Computed values

r2SCAN+rVV10 predicts that the reaction Ru(acac)2(CO)2 → C12H13O6Ru* + H* (by C-H scission; Ru(acac)2(CO)2 = bis(acetylacetonato)dicarbonylruthenium) on pristine Mo(110) (1.54 nm² cell) has an atoms-in-molecules (AIM) charge of the reacting Mo atom at the transition state of 0.22 e, an atoms-in-molecules (AIM) charge of the reacting C atom at the transition state of -0.20 e and an atoms-in-molecules (AIM) charge of the reacting H atom at the transition state of -0.18 e.

r2SCAN+rVV10 gives the reaction MoO2Cl2 → MoO2Cl* + Cl* at a full inhibitor layer of butanethiol (bound by BuSH → C4H9S* + ½ H2; 6.1 per nm²) on pristine W(110) (1.48 nm² cell) (remark: the inhibitors move aside, over an unknown barrier) an atoms-in-molecules (AIM) charge of the reacting Mo atom at the transition state of 1.53 e and an atoms-in-molecules (AIM) charge of the reacting Cl atom at the transition state of -0.64 e.

r2SCAN+rVV10 gives the reaction MoO2Cl2 → MoO2Cl* + Cl* at a full inhibitor layer of aniline (bound by aniline → aniline*; 1.3 per nm²) on pristine Ir(111) (1.59 nm² cell) an atoms-in-molecules (AIM) charge of the reacting Mo atom at the transition state of 2.04 e and an atoms-in-molecules (AIM) charge of the reacting Cl atom at the transition state of -0.49 e.

r2SCAN+rVV10 gives the reaction MoO2(acac)* + H2 → MoHO(OH)(acac)* on amorphous TiO2 with 4.1 OH per nm², carrying the product of O-H* + MoO2(acac)2 → O-MoO2(acac)* + Hacac (1.46 nm² cell) (remark: one patch of a glass that a learned potential made; the precursor's own reaction is doubtful) an atoms-in-molecules (AIM) charge of the reacting Mo atom at the transition state of 2.70 e and an atoms-in-molecules (AIM) charge of the reacting O atom at the transition state of -1.07 e.

r2SCAN+rVV10 gives the reaction Mo(CO)2(NO)* + H2 → Mo(CO)(NO)(H2)* + CO on amorphous SiO2 with 4.1 OH per nm², carrying the product of O-H* + Mo(MeCp)(CO)2(NO) → O-Mo(CO)2(NO)* + MeCpH (1.45 nm² cell) (remark: one patch of a glass that a learned potential made; the saddle may be that of another motion; the slab has a lower form) an atoms-in-molecules (AIM) charge of the reacting Mo atom at the transition state of 1.68 e and an atoms-in-molecules (AIM) charge of the reacting C atom at the transition state of 1.22 e.

r2SCAN+rVV10 predicts that the reaction MoO2Cl2 → MoO2Cl* + Cl* at a full inhibitor layer of (dimethylamino)trimethylsilane (bound by SiMe3(NMe2) → SiC5H14N* + ½ H2; 2.2 per nm²), less one molecule per cell, on pristine Ru(10-10) (0.92 nm² cell) (remark: r2SCAN+rVV10's magnetism here may be an artefact) has an atoms-in-molecules (AIM) charge of the reacting Mo atom at the transition state of 1.83 e and an atoms-in-molecules (AIM) charge of the reacting Cl atom at the transition state of -0.53 e.